DFT results

Calculations on the barium strontium chloride Ba2Sr3Cl9 in No. 5 with r²SCAN yield a maximum local moment m_max of 0.05 μB.
Calculations on the cesium europium aluminum oxide Cs2EuAlO4 in No. 82 with r²SCAN (remark: the magnetic order is undecided) yield a maximum local moment m_max of 5.87 μB, a net magnetization of 0.42 T and an energy of the lowest non-ferromagnetic order relative to the ferromagnetic state of 1 meV per magnetic atom.